Relaxed structures from a DFT study of Zn on Ga's site at the Ga core of the 30° Shockley partial in GaP (F-43m)

They can include metastable forms and reference structures, such as a clean host or a free molecule. Learned potentials proposed many of the starting structures, and made any amorphous part.

The defect in the dipole's cell (Ga287P288Zn, net moment 1 μB), relaxed in r2SCAN:
576
Lattice="20.6184 -18.908 0.9328 19.5518 18.908 -0.8187 0 0 15.4207" pbc="T T T"
P 12.016 9.044 -0.343
Ga 27.621 9.83 -0.276
P 16.535 5.896 -0.173
Ga 25.442 6.671 -0.192
P 18.74 9.033 -0.157
P 25.412 9.029 -0.2
Ga 14.261 9.822 -0.224
Ga 20.968 9.815 -0.151
P 14.286 12.187 -0.202
P 21.072 2.742 -0.061
Ga 16.6 3.54 -0.107
Ga 23.29 3.528 -0.084
P 23.224 5.887 -0.141
Ga 18.766 6.674 -0.141
P 20.969 12.175 -0.12
Ga 16.528 12.97 -0.13
Ga 23.19 12.958 -0.146
P 23.212 15.318 -0.076
P 16.591 15.331 -0.049
Ga 18.833 16.132 -0.023
P 12.472 -0.442 0.141
Ga 14.628 0.397 0.055
Ga 21.183 0.383 0.053
Ga 25.834 -2.748 0.241
Ga 12.494 -2.808 0.277
P 28.17 -6.673 0.392
Ga 10.316 -6.059 0.449
P 30.434 -3.449 0.398
Ga 30.409 -5.833 0.484
P 10.346 -3.744 0.455
P 8.069 -6.737 0.569
Ga 5.863 -2.79 0.686
Ga 32.716 -2.71 0.804
P 5.907 -0.412 0.821
Ga 3.759 0.424 0.925
P 39.645 -0.407 1.054
Ga 37.441 0.394 1.109
P 32.917 -0.38 1.16
P 4.059 2.772 1.152
Ga 6.329 3.542 1.217
P 6.385 5.904 1.318
Ga 33.173 3.626 1.426
P 33.212 5.971 1.469
Ga 8.639 6.661 1.5
P 9.215 -0.602 1.615
P 10.987 2.697 1.625
P 30.982 2.9 1.622
Ga 28.761 6.731 1.612
P 28.744 9.077 1.632
Ga 10.894 9.858 1.56
Ga 13.215 3.531 1.734
P 13.163 5.892 1.66
P 26.562 5.902 1.728
Ga 15.402 6.677 1.74
P 15.386 9.039 1.717
Ga 24.301 9.811 1.737
P 17.725 2.747 1.844
P 24.408 2.745 1.847
Ga 26.616 3.539 1.782
P 19.885 5.888 1.795
Ga 22.11 6.67 1.786
P 22.08 9.029 1.773
Ga 17.623 9.82 1.769
P 17.637 12.182 1.8
P 24.295 12.168 1.764
Ga 19.868 12.968 1.818
Zn 30.977 0.625 1.921
Ga 19.95 3.53 1.854
P 19.919 15.33 1.897
Ga 22.145 16.129 1.88
P 15.651 -0.399 2.035
P 22.327 -0.404 1.981
P 28.938 -0.394 1.972
Ga 11.306 0.374 1.995
Ga 17.862 0.392 1.995
Ga 24.54 0.385 1.95
P 18.015 -16.143 2.111
Ga 20.236 -15.345 2.083
P 20.236 -3.543 2.11
Ga 15.779 -2.758 2.134
Ga 22.46 -2.761 2.114
P 20.297 -12.984 2.16
Ga 15.872 -12.172 2.215
Ga 22.528 -12.198 2.173
P 15.873 -9.818 2.242
P 22.55 -9.836 2.202
Ga 24.785 -9.055 2.246
Ga 18.092 -9.039 2.201
P 18.069 -6.682 2.187
P 24.777 -6.693 2.222
Ga 20.293 -5.901 2.173
P 13.573 -3.56 2.222
P 26.977 -3.544 2.206
Ga 13.613 -5.92 2.262
Ga 27.013 -5.902 2.292
Ga 9.19 -2.89 2.307
Ga 29.208 -2.713 2.252
P 29.279 -9.867 2.393
Ga 11.419 -9.073 2.369
P 11.405 -6.723 2.397
P 31.532 -6.671 2.445
Ga 6.957 -5.96 2.51
Ga 33.785 -5.917 2.649
P 6.975 -3.608 2.56
Ga 7.214 0.391 2.628
P 33.839 -3.556 2.725
Ga 36.1 -2.777 2.818
P 2.734 -0.409 2.858
Ga 0.535 0.402 2.912
P 36.324 -0.415 3.016
Ga 34.129 0.381 3.063
P 7.5 2.71 3.132
P 34.255 2.763 3.307
Ga 32.098 6.724 3.417
Ga 9.78 3.445 3.478
Ga 29.881 3.692 3.53
P 9.775 5.834 3.46
P 29.86 6.018 3.54
P 12.016 9.042 3.514
Ga 12.014 6.663 3.563
Ga 14.258 9.826 3.633
Ga 27.633 9.835 3.577
P 14.351 2.742 3.704
P 27.723 2.762 3.708
P 16.529 5.889 3.683
P 23.23 5.89 3.712
Ga 18.763 6.671 3.715
Ga 25.448 6.681 3.659
P 18.742 9.032 3.698
P 25.417 9.039 3.654
Ga 20.971 9.817 3.705
P 14.278 12.193 3.657
P 20.981 12.18 3.734
Ga 16.521 12.971 3.729
Ga 23.205 12.968 3.708
P 21.076 2.743 3.791
Ga 16.59 3.529 3.752
Ga 23.291 3.53 3.768
P 16.575 15.332 3.813
P 23.258 15.334 3.777
Ga 18.814 16.13 3.836
P 19.004 -0.402 3.914
P 25.605 -0.407 3.921
Ga 14.475 0.392 3.933
Ga 21.211 0.386 3.898
Ga 27.796 0.385 3.851
P 21.334 -16.139 4.006
Ga 23.572 -15.341 4.019
Ga 19.116 -2.759 4.028
P 12.231 -0.417 4.039
Ga 16.91 -15.346 4.056
P 16.964 -12.981 4.127
P 23.641 -12.981 4.104
Ga 19.185 -12.194 4.096
P 19.2 -9.832 4.126
Ga 21.428 -9.049 4.126
P 21.411 -6.689 4.109
Ga 16.954 -5.906 4.116
Ga 23.643 -5.909 4.135
P 23.589 -3.55 4.065
P 16.902 -3.548 4.058
Ga 12.441 -2.771 4.137
Ga 25.82 -2.759 4.097
Ga 25.883 -12.202 4.169
P 25.915 -9.835 4.188
Ga 14.759 -9.049 4.181
P 14.739 -6.695 4.174
P 28.169 -6.673 4.246
P 30.431 -3.46 4.248
P 12.546 -9.842 4.265
Ga 28.159 -9.05 4.295
Ga 10.261 -5.901 4.313
Ga 30.411 -5.845 4.339
P 10.222 -3.51 4.325
P 8.061 -6.719 4.425
Ga 5.936 -2.79 4.535
Ga 32.713 -2.745 4.647
P 6.188 -0.423 4.63
Ga 3.941 0.396 4.747
Ga 30.94 0.631 4.838
P 39.575 -0.408 4.924
P 33.011 -0.403 4.996
Ga 37.373 0.399 4.985
P 4.091 2.759 4.997
Ga 6.348 3.531 5.058
P 6.395 5.897 5.162
Ga 33.191 3.608 5.26
P 33.206 5.956 5.326
Ga 8.644 6.661 5.349
P 30.98 2.889 5.424
Ga 10.895 9.858 5.416
P 10.944 2.673 5.505
P 13.151 5.875 5.52
Ga 28.754 6.738 5.489
P 28.742 9.082 5.494
Ga 13.195 3.507 5.599
Ga 26.603 3.547 5.623
P 19.888 5.887 5.649
P 26.555 5.907 5.584
Ga 15.394 6.667 5.595
Ga 22.111 6.668 5.639
P 15.384 9.032 5.57
P 22.079 9.026 5.628
Ga 17.621 9.815 5.622
Ga 24.3 9.806 5.593
P 24.29 12.162 5.624
P 17.731 2.746 5.696
P 24.398 2.745 5.704
Ga 19.954 3.529 5.708
P 17.639 12.178 5.65
Ga 19.871 12.967 5.668
P 19.925 15.33 5.74
Ga 22.152 16.135 5.72
P 15.672 -0.405 5.832
P 29.021 -0.36 5.773
Ga 17.878 0.391 5.816
Ga 24.5 0.386 5.83
Ga 20.225 -15.342 5.942
P 22.298 -0.408 5.853
P 17.999 -16.141 5.972
P 20.292 -12.981 6.017
Ga 22.522 -12.191 6.03
P 18.065 -6.685 6.047
Ga 20.289 -5.905 6.032
P 13.576 -3.566 6.044
P 20.23 -3.546 5.971
Ga 15.781 -2.763 5.973
Ga 22.453 -2.764 5.974
Ga 11.178 0.365 6.045
Ga 15.868 -12.18 6.07
P 15.868 -9.824 6.102
P 22.55 -9.83 6.057
Ga 18.089 -9.044 6.059
Ga 24.787 -9.049 6.104
P 24.783 -6.685 6.078
Ga 13.617 -5.924 6.102
Ga 27.022 -5.892 6.147
P 26.99 -3.526 6.059
Ga 29.231 -2.701 6.104
P 29.281 -9.867 6.246
Ga 11.419 -9.077 6.192
P 11.407 -6.729 6.189
P 31.53 -6.67 6.304
Ga 6.951 -5.972 6.377
Ga 9.159 -2.888 6.375
Ga 33.779 -5.904 6.51
P 6.951 -3.624 6.454
P 33.82 -3.537 6.597
P 2.763 -0.402 6.645
Ga 36.083 -2.765 6.68
Ga 0.558 0.403 6.715
Ga 7.085 0.409 6.682
P 36.242 -0.399 6.898
Ga 34.024 0.427 7.006
P 7.463 2.738 7.01
P 9.157 -0.596 7.061
P 34.23 2.787 7.181
Ga 9.757 3.465 7.347
P 9.767 5.847 7.318
Ga 32.089 6.726 7.274
Ga 29.884 3.597 7.395
P 29.871 5.954 7.387
Ga 12.011 6.666 7.418
P 12.016 9.044 7.368
Ga 27.621 9.829 7.435
P 16.536 5.895 7.537
Ga 25.441 6.672 7.52
P 25.411 9.029 7.512
Ga 14.261 9.825 7.484
P 14.285 12.193 7.505
P 14.375 2.742 7.558
P 27.703 2.773 7.555
Ga 16.601 3.539 7.603
Ga 23.288 3.528 7.628
P 23.224 5.887 7.57
Ga 18.767 6.674 7.569
P 18.741 9.032 7.553
Ga 20.969 9.814 7.56
P 20.97 12.174 7.59
Ga 16.528 12.972 7.578
Ga 23.19 12.958 7.564
P 23.213 15.318 7.634
P 25.651 -0.398 7.749
Ga 27.856 0.421 7.666
P 21.071 2.741 7.65
P 16.59 15.333 7.656
Ga 18.832 16.133 7.684
P 18.965 -0.401 7.779
Ga 14.629 0.397 7.766
Ga 21.18 0.383 7.765
P 21.341 -16.14 7.85
Ga 16.901 -15.345 7.917
Ga 23.58 -15.344 7.862
P 23.644 -12.983 7.95
P 16.885 -3.544 7.915
P 23.595 -3.546 7.919
Ga 19.102 -2.758 7.886
P 12.473 -0.442 7.852
P 16.959 -12.982 7.985
Ga 19.182 -12.195 7.953
Ga 25.889 -12.21 8.017
P 19.201 -9.833 7.982
P 25.916 -9.841 8.041
Ga 14.748 -9.049 8.038
Ga 21.428 -9.049 7.982
P 14.723 -6.69 8.032
P 21.415 -6.688 7.965
Ga 16.942 -5.904 7.973
Ga 23.646 -5.906 7.99
Ga 12.494 -2.808 7.988
Ga 25.825 -2.752 7.95
P 12.526 -9.825 8.12
Ga 28.159 -9.053 8.149
P 28.167 -6.674 8.103
P 30.424 -3.455 8.11
Ga 10.316 -6.059 8.16
Ga 30.407 -5.842 8.196
P 10.347 -3.744 8.166
P 8.07 -6.737 8.28
Ga 5.864 -2.79 8.396
Ga 32.693 -2.701 8.527
P 5.908 -0.412 8.529
Ga 3.76 0.424 8.632
P 39.633 -0.405 8.756
Ga 37.425 0.397 8.807
P 32.857 -0.352 8.913
P 4.06 2.772 8.861
Ga 6.33 3.543 8.928
P 6.386 5.904 9.028
Ga 33.162 3.604 9.145
P 33.2 5.953 9.183
Ga 8.64 6.661 9.211
P 9.215 -0.602 9.325
P 10.987 2.697 9.336
P 30.952 2.885 9.324
Ga 28.759 6.73 9.325
P 28.743 9.076 9.342
Ga 10.895 9.858 9.271
Ga 13.215 3.53 9.445
P 13.163 5.892 9.37
P 26.56 5.901 9.44
Ga 15.402 6.677 9.449
P 15.387 9.039 9.424
Ga 24.301 9.81 9.448
Ga 26.615 3.539 9.502
P 19.886 5.888 9.506
Ga 22.11 6.669 9.498
P 22.08 9.028 9.484
Ga 17.623 9.82 9.477
P 17.637 12.182 9.508
P 24.295 12.168 9.475
Ga 19.868 12.969 9.527
P 28.884 -0.394 9.623
P 17.726 2.746 9.555
P 24.406 2.745 9.56
Ga 19.951 3.529 9.567
P 19.919 15.331 9.604
Ga 22.145 16.13 9.589
P 15.652 -0.4 9.747
P 22.321 -0.405 9.695
Ga 11.306 0.374 9.705
Ga 17.864 0.391 9.707
Ga 24.532 0.386 9.668
P 18.008 -16.143 9.82
Ga 20.232 -15.345 9.791
P 20.233 -3.545 9.821
Ga 15.779 -2.758 9.845
Ga 22.458 -2.762 9.827
P 20.295 -12.984 9.87
Ga 15.863 -12.182 9.927
Ga 22.527 -12.198 9.883
P 22.549 -9.836 9.912
Ga 18.088 -9.045 9.912
P 18.067 -6.686 9.897
P 24.778 -6.692 9.933
Ga 20.29 -5.903 9.884
P 13.573 -3.561 9.932
P 26.973 -3.539 9.917
P 15.867 -9.826 9.953
Ga 24.785 -9.054 9.957
Ga 13.613 -5.921 9.973
Ga 27.014 -5.9 10.004
Ga 9.19 -2.89 10.017
Ga 29.205 -2.714 9.962
Ga 30.939 0.627 9.96
P 29.28 -9.866 10.104
Ga 11.419 -9.075 10.08
P 11.405 -6.725 10.108
P 31.534 -6.669 10.157
Ga 6.957 -5.96 10.22
P 6.975 -3.608 10.27
Ga 7.214 0.391 10.338
Ga 33.786 -5.911 10.357
P 33.84 -3.549 10.434
Ga 36.105 -2.777 10.526
P 2.733 -0.408 10.563
Ga 0.535 0.403 10.613
P 36.338 -0.418 10.722
Ga 34.145 0.365 10.809
P 7.5 2.71 10.843
P 34.25 2.755 11.026
Ga 32.098 6.721 11.133
Ga 9.78 3.445 11.188
P 9.775 5.834 11.17
P 12.016 9.042 11.224
Ga 29.89 3.695 11.269
P 29.859 6.019 11.251
Ga 12.014 6.663 11.273
Ga 14.259 9.825 11.34
Ga 27.632 9.835 11.287
P 14.351 2.742 11.415
P 27.731 2.755 11.421
P 16.529 5.889 11.393
P 23.231 5.889 11.425
Ga 18.763 6.672 11.425
Ga 25.449 6.679 11.374
P 18.741 9.033 11.408
P 25.418 9.038 11.366
Ga 20.97 9.818 11.415
P 14.281 12.191 11.362
P 20.98 12.181 11.444
Ga 16.522 12.969 11.438
Ga 23.204 12.969 11.418
P 21.079 2.743 11.504
Ga 16.59 3.529 11.462
Ga 23.294 3.529 11.484
P 16.579 15.33 11.521
P 23.256 15.335 11.486
Ga 18.817 16.129 11.544
P 19.006 -0.402 11.628
P 25.611 -0.406 11.632
Ga 14.475 0.392 11.644
Ga 21.214 0.386 11.615
Ga 27.808 0.373 11.574
P 21.333 -16.138 11.713
Ga 23.571 -15.34 11.728
Ga 19.116 -2.759 11.74
P 12.232 -0.417 11.75
Ga 16.904 -15.348 11.767
P 16.962 -12.983 11.838
P 23.641 -12.98 11.813
Ga 19.184 -12.195 11.806
P 19.199 -9.833 11.836
Ga 21.427 -9.049 11.836
P 21.411 -6.689 11.82
Ga 16.954 -5.906 11.827
Ga 23.643 -5.909 11.846
P 23.589 -3.55 11.776
P 16.902 -3.548 11.768
Ga 12.441 -2.771 11.847
Ga 25.82 -2.757 11.814
Ga 25.884 -12.2 11.879
P 25.916 -9.833 11.898
Ga 14.759 -9.051 11.892
P 14.739 -6.696 11.884
P 12.547 -9.844 11.975
Ga 28.161 -9.046 12.005
P 28.173 -6.668 11.957
Ga 10.261 -5.901 12.023
Ga 30.415 -5.834 12.048
P 10.222 -3.509 12.036
P 30.443 -3.446 11.957
P 8.061 -6.718 12.135
Ga 5.935 -2.79 12.245
P 6.186 -0.422 12.34
Ga 32.736 -2.733 12.369
Ga 31.017 0.625 12.448
Ga 3.938 0.397 12.455
P 39.589 -0.409 12.628
Ga 37.394 0.4 12.69
P 4.09 2.759 12.707
P 33.074 -0.412 12.761
Ga 6.347 3.531 12.767
P 6.395 5.898 12.872
Ga 33.191 3.608 12.983
P 33.21 5.957 13.039
P 30.994 2.873 13.148
Ga 8.644 6.662 13.059
Ga 10.895 9.861 13.125
P 10.944 2.673 13.216
P 13.151 5.875 13.23
Ga 28.755 6.74 13.202
P 28.742 9.083 13.204
Ga 13.194 3.507 13.31
Ga 26.618 3.537 13.343
P 26.559 5.901 13.296
Ga 15.394 6.668 13.305
P 15.383 9.032 13.279
P 22.079 9.027 13.339
Ga 17.621 9.816 13.332
Ga 24.299 9.807 13.303
P 24.289 12.163 13.335
P 17.73 2.747 13.406
P 24.407 2.745 13.418
Ga 19.954 3.53 13.419
P 19.887 5.888 13.359
Ga 22.111 6.669 13.35
P 17.639 12.178 13.361
Ga 19.87 12.968 13.379
Ga 22.151 16.135 13.43
P 15.672 -0.404 13.543
P 29.079 -0.338 13.476
Ga 17.877 0.392 13.527
P 19.924 15.33 13.451
Ga 20.226 -15.341 13.65
P 22.311 -0.406 13.567
Ga 24.519 0.385 13.551
P 18.001 -16.139 13.679
P 20.294 -12.98 13.726
Ga 22.524 -12.189 13.739
Ga 20.29 -5.903 13.742
P 20.232 -3.544 13.682
Ga 15.781 -2.762 13.684
Ga 22.456 -2.762 13.686
Ga 15.87 -12.178 13.782
P 15.87 -9.822 13.813
P 22.552 -9.828 13.767
Ga 18.09 -9.042 13.77
Ga 24.789 -9.046 13.814
P 18.067 -6.684 13.758
P 24.787 -6.682 13.788
Ga 13.617 -5.924 13.812
P 13.576 -3.565 13.754
P 27.001 -3.519 13.77
Ga 29.242 -2.678 13.812
Ga 11.176 0.365 13.755
Ga 11.419 -9.076 13.902
P 11.408 -6.728 13.899
Ga 27.027 -5.885 13.858
P 29.282 -9.866 13.956
P 31.531 -6.667 14.013
Ga 6.951 -5.971 14.088
Ga 9.158 -2.887 14.085
Ga 33.785 -5.916 14.219
P 6.95 -3.624 14.164
P 33.836 -3.557 14.305
Ga 36.094 -2.768 14.392
P 2.765 -0.401 14.356
Ga 0.56 0.403 14.428
Ga 7.082 0.409 14.392
P 36.299 -0.405 14.61
Ga 34.097 0.414 14.727
P 7.462 2.738 14.72
P 9.156 -0.595 14.771
P 34.246 2.785 14.894
P 9.766 5.847 15.028
Ga 32.092 6.733 14.984
Ga 9.756 3.465 15.057
Ga 29.909 3.602 15.117
P 29.876 5.96 15.095
Ga 12.01 6.666 15.128
P 14.374 2.742 15.268
P 27.727 2.767 15.273
Ga 27.917 0.41 15.4
P 18.967 -0.399 15.488
P 25.689 -0.393 15.465
P 21.342 -16.139 15.56
Ga 16.907 -15.342 15.629
Ga 23.58 -15.343 15.572
P 16.886 -3.542 15.625
P 23.601 -3.543 15.629
Ga 19.103 -2.756 15.596
P 16.966 -12.978 15.696
P 23.645 -12.983 15.66
Ga 19.187 -12.192 15.663
Ga 25.889 -12.21 15.727
P 19.204 -9.83 15.692
Ga 14.75 -9.045 15.748
Ga 21.431 -9.046 15.692
P 14.724 -6.687 15.742
P 21.418 -6.686 15.675
Ga 16.944 -5.901 15.683
Ga 23.65 -5.903 15.7
P 12.528 -9.819 15.829
P 25.917 -9.84 15.751
Ga 28.16 -9.051 15.858
